Within HISS, the (010) surface of Pd2NiTe2 (Ibam) (11.3 Å film) is found to have a WF of 4.93 eV. Within r²SCAN, Br substituting for Te (site 3 of 4) in a sheet of Hf5Se6Te4 (1 in 8) is found to have a WF of 4.71 eV. Within HSE12s, the (110) surface plane of Ni5As2 (No. 72) (film 10.3 angstroms in thickness) is found to have a WF of 4.73 eV. Within r²SCAN, the (001) surface of W2Mo (Cmcm) (8.9 Å film) is found to have a WF of 4.79 eV. The (110) surface plane of Ba5AgZn4 (No. 123) (film 5.7 angstroms in thickness) was studied in LDA, where its WF equals 1.06 eV. The (11-20) surface plane of MgZnIn (No. 187) (film 6.9 angstroms in thickness) was studied in r2SCAN+SOC, where its WF equals 4.12 eV. Within PBEsol, a (11-20) thin film of SrCu (around 8 angstroms thick, outermost copper swapped out for lithium) is found to have a WF of 2.97 eV. Within WC, the (001) surface plane of HfWS4 (No. 4) (film 11.7 angstroms in thickness) is found to have a WF of 4.72 eV. The (001) surface of VNbO4 (I41/a) (10.1 Å film) was studied in PBEsol, where its WF equals 4.45 eV. The (10-10) surface plane of Ir2Rh (No. 164) (film 9.3 angstroms in thickness) was studied in HSE06, where its WF equals 5.19 eV. Within r²SCAN, the (10-10) surface plane of MgNi2In (No. 194) (film 11.1 angstroms in thickness) is found to have a WF of 4.48 eV. The (10-10) surface plane of Y3NiIn5 (No. 189) (film 12.8 angstroms in thickness) was studied in PBEsol, where its WF equals 3.67 eV. A (001) thin film of Hf2IrPd (around 9 Å in thickness, indices relative to the ordered structure's axes, outermost Ir exchanged for Co) was studied in r²SCAN, where its WF equals 3.92 eV. The (110) surface plane of ScHf4Rh5 (No. 123) (film 6.9 angstroms in thickness) was studied in r2SCAN+SOC, where its WF equals 4.11 eV. Within vdW-DF, the (10-10) surface plane of MgCuAs (No. 186) (film 17.7 angstroms in thickness) (remark: doubtful) is found to have a WF of 4.49 eV. A (0001) thin film of Mg3La (around 8 angstroms thick, outermost lanthanum swapped out for calcium) was studied in HSE06, where its WF equals 3.34 eV. Within TM, the (001) surface of Pt4Ag (C2/m) (12.0 Å film) is found to have a WF of 5.69 eV. Within HSE06, the P_Se defect (site 3 of 3) in a sheet of ordered ZrS0.5Se1.5 (on 1 of 18 sublattice sites) (remark: doubtful: the k-mesh, or the interpolation on it, may be too coarse) is found to have a WF of 6.17 eV. The (110) surface plane of ScPtNiSn (No. 216) (film 6.8 angstroms in thickness) was studied in HSE06, where its WF equals 3.92 eV. The (100) surface plane of ZrMoO4 (No. 65) (film 6.7 angstroms in thickness) was studied in PBEsol, where its WF equals 4.63 eV. The (100) surface plane of La2Pd4P3 (No. 119) (film 6.2 angstroms in thickness) was studied in r2SCAN+SOC, where its WF equals 3.94 eV. The (100) surface plane of PtPdZn4 (No. 12) (film 12.2 angstroms in thickness) was studied in r2SCAN+SOC, where its WF equals 3.93 eV. Within r²SCAN, the (100) surface plane of Pd5Ag4 (No. 139) (film 4.2 angstroms in thickness) is found to have a WF of 4.43 eV. Within PBEsol, a (11-20) thin film of NiAuIn2 (around 8 angstroms thick, outermost indium swapped out for silver) is found to have a WF of 4.62 eV. Within r²SCAN, a (001) thin film of PdNi (parent-cubic {311} orientation, with a thickness of about 9 Å) is found to have a WF of 4.70 eV. Within HSE06, the (100) surface plane of Rh2Si (No. 62) (film 10.7 angstroms in thickness) is found to have a WF of 4.40 eV. The (100) surface of Pt3Si (Pnma) (11.0 Å film) was studied in r2SCAN+rVV10, where its WF equals 5.12 eV. The (11-20) surface plane of Nb4AlC2As (No. 187) (film 6.4 angstroms in thickness) was studied in PBEsol, where its WF equals 3.84 eV. The (101) surface of ZrCo2Ni4 (I4/mmm) (11.0 Å film) was studied in PBEsol, where its WF equals 4.96 eV. The (0001) surface plane of Y2Pd6B (No. 166) (film 9.3 angstroms in thickness) was studied in mBEEF, where its WF equals 4.39 eV. The (111) surface plane of Sc6In2N (No. 225) (film 5.1 angstroms in thickness) was studied in r²SCAN, where its WF equals 4.01 eV. Within r²SCAN, the (100) surface of Au3Cu7 (C2/m) (6.6 Å film) (remark: doubtful) is found to have a WF of 4.65 eV.